[B2GP-PLYP-D3(BJ)//ωB97X-D3(BJ)] gas-phase dissociative electron attachment e⁻ + Rh(OMe) → Rh⁻ + OCH3 (remark: not checked against measurements; an atom's spin-orbit lowering may be too small): thermodynamic threshold (T = 0 K) = 1.51 eV
[B2GP-PLYP-D3(BJ)//ωB97X-D3(BJ)] gas-phase dissociative ionization e⁻ + ZnMeCl → ZnCl + CH3⁺ + 2 e⁻ (remark: not checked against measurements): thermodynamic threshold (T = 0 K) = 12.90 eV
[r²SCAN-D4//ωB97X-D3(BJ)] gas-phase dissociative electron attachment e⁻ + RhMeCl → RhCl⁻ + CH3 (remark: not checked against measurements): thermodynamic threshold (T = 0 K) = 0.57 eV
[CCSD(T)//ωB97X-D3(BJ)] the gas-phase dissociative ionization e⁻ + AlH2(NEtMe2) → AlH2 + NEtMe2⁺ + 2 e⁻ (remark: not checked against measurements): thermodynamic threshold (T = 0 K) = 8.91 eV
[B2GP-PLYP-D3(BJ)//ωB97X-D3(BJ)] electron-induced dipolar dissociation of gaseous AlH2(PH3) into H⁻ and AlH(PH3)⁺ (remark: not checked against measurements): thermodynamic threshold (T = 0 K) = 8.67 eV
[CCSD(T)//ωB97X-D3(BJ)] the gas-phase ion-pair formation e⁻ + GeHF → GeF⁺ + H⁻ + e⁻ (remark: not checked against measurements): thermodynamic threshold (T = 0 K) = 9.62 eV
[PBE0-D3(BJ)//ωB97X-D3(BJ)] gas-phase DEA reaction C2F5CH2OH + e⁻ → CF3CF2CH2O + H⁻, parent molecule: 2,2,3,3,3-pentafluoro-1-propanol (remark: not checked against measurements): thermodynamic threshold (T = 0 K) = 3.73 eV
[ωB97M-V//ωB97X-D3(BJ)] gas-phase dissociative ionization e⁻ + GeMeBr3 → GeMeBr2⁺ + Br + 2 e⁻ (remark: not checked against measurements): thermodynamic threshold (T = 0 K) = 10.74 eV